First-principles data

| Formula | Symmetry | Case | Method | Calculated max. energy gap near E_F [eV] | Calculated energy gap between occupied and unoccupied states [eV] | lab value |
|---|---|---|---|---|---|---|
| sulphur (S) | No. 154 | I_{S}, 1 of 27 replaced | DFT-PBE | 0.705 | 0.430 | undoped S (Fddd): band gap = 2.6 eV (300 K) |
| ordered Ga₀.₂Al₀.₈P | No. 8 | - | PBE+D3(BJ) | 1.584 | 1.584 | - |